crystal	symmetry	case	functional	remark	result
Pt2Mo-type Ni<sub>2</sub>V	Immm	+2% uniaxial deformation along [001]	MEAM (force field)	doubtful: it relaxed to a cell whose proportions differ from the given one's by over 8%	wavenumber of the lowest-lying optical phonon at the Brillouin zone centre (negative if imaginary) 218.1 1/cm
MoNbV<sub>2</sub>C<sub>3</sub>	R3m	-	DFT-PBEsol	-	wavenumber of the lowest-lying optical phonon at the Brillouin zone centre (negative if imaginary) 95.39 1/cm; phonon contribution to the basal-plane electrical resistivity at 300 K 44.14 μΩ·cm; c-axis electron-phonon resistivity at 300 K 82.58 μΩ·cm; electron-phonon coupling constant λ 0.429; electron mean free path λ (300 K) 3.185 nm
ordered Ga<sub>0.25</sub>Al<sub>0.75</sub>Sb<sub>0.75</sub>As<sub>0.25</sub>	R3m	-	DFT-PBEsol	-	polycrystalline shear modulus in the Voigt-Reuss-Hill approximation 31.24 GPa; VRH-averaged elastic modulus E 79.12 GPa; C<sub>11</sub> 102.8 GPa; C<sub>12</sub> 35.65 GPa; C<sub>13</sub> 29.98 GPa
ordered Cs<sub>0.5</sub>Rb<sub>1.5</sub>TlInTe<sub>2</sub>	Pm	-	DFT-PBEsol	-	theoretical energy band gap 1.1 eV
ZrSrSb	I4/mmm	-	DFT (LDA)	doubtful: it includes the strain energy of another functional's geometry	ΔE<sub>f</sub> -0.7 eV atom⁻¹
NbZr<sub>2</sub>CN	C2	-	HSE12s	-	DOS near E<sub>F</sub> (about ±0.2 eV) 0.280 states/eV per atom
AlMo	Fd-3m	-	HSEsol	-	DOS near E<sub>F</sub> (about ±0.2 eV) 0.173 states/eV per atom
La2RhNiB2N2	P-4m2	-	SevenNet-0 (machine-learned potential)	-	ΔE<sub>f</sub> -1.1 eV atom⁻¹
GaZnHf<sub>4</sub>	I422	-	DFT-r2SCAN	-	ΔE<sub>f</sub> -0.3 eV atom⁻¹
Ta<sub>5</sub>HfC<sub>6</sub>	P-3m1	-	PET-OMat-S (machine-learned potential)	-	ΔE<sub>f</sub> -0.7 eV atom⁻¹
Ag<sub>3</sub>Pd<sub>2</sub>	C2/m	-	r²SCAN+D3(BJ)+SOC	doubtful: it includes the strain energy of another functional's geometry	ΔE<sub>f</sub> -0.1 eV atom⁻¹
Ga<sub>6</sub>PAs<sub>5</sub>	P3m1	-	DFT-r2SCAN	-	wavenumber of the lowest-lying optical phonon at the Brillouin zone centre (negative if imaginary) 41.05 1/cm; mean phonon thermal conductivity κ<sub>ph</sub> at a temperature of 300 K 31.64 W m-1 K-1; 300 K lattice thermal conductivity (LTC) transverse to the c axis 35.86 W m-1 K-1; mean phonon thermal conductivity κ<sub>ph</sub> at 300 K, excluding phonon-isotope scattering 32.29 W m-1 K-1
Cu2VS4	P-42m	+2.4% biaxial strain in the (001) plane, other dimensions held	rVV10	-	theoretical energy band gap 0.0 eV
CdAsP	I2<sub>1</sub>2<sub>1</sub>2<sub>1</sub>	-	PET-MAD-S 1.6 (machine-learned potential)	-	mean phonon thermal conductivity κ<sub>ph</sub> at a temperature of 300 K 3.754 W m-1 K-1; mean phonon thermal conductivity κ<sub>ph</sub> at 300 K, excluding phonon-isotope scattering 3.791 W m-1 K-1
ordered AgGaS<sub>0.5</sub>Se<sub>1.5</sub>	C2	-	DFT (LDA)	without LO-TO splitting	highest Γ-point phonon frequency 350 1/cm
ordered Zr<sub>0.25</sub>Ti<sub>0.25</sub>Hf<sub>0.5</sub>O<sub>2</sub>	Immm	-	DFT-r2SCAN	-	bulk modulus 227 GPa
calcium thioaluminate	R-3m	-	MACE-MPA-0+D3(BJ) (machine-learned potential)	-	C<sub>44</sub> 16.10 GPa; Poisson's ratio (Hill) 0.272
SrAgZn2Al	Imm2	-	DFT-r2SCAN	-	ΔE<sub>f</sub> -0.2 eV atom⁻¹
Zr<sub>2</sub>YN<sub>3</sub>	P-3m1	-	PET-OMat-S (machine-learned potential)	-	average volume per atom 13 Å³/atom
Al<sub>2</sub>RuTi	Fm-3m	-	N12	-	wavenumber of the lowest-lying optical phonon at the Brillouin zone centre (negative if imaginary) 177.1 1/cm
ordered In<sub>0.5</sub>Al<sub>1.5</sub>NSb	R3m	-	DFT-r2SCAN	-	wavenumber of the lowest-lying optical phonon at the Brillouin zone centre (negative if imaginary) 35.56 1/cm
AlAg	Cmme	-	rVV10	-	theoretical energy band gap 0.0 eV
BaCaLaNbO6	Cm	-	DFT-PBEsol	-	average volume per atom 15 Å³/atom
Ru<sub>3</sub>WSi<sub>2</sub>	P4/mmm	-	PBEsol+DMFT	-	largest long-lived d-shell local moment in the paramagnetic state 0.062 μB; maximum short-time (τ = 0) d-shell moment 1.447 μB; quasiparticle mass renormalization 1.062